DFT results

[HSE06+D3] HgAg2SiSe4 in I-4: net moment = 0.0 μB/atom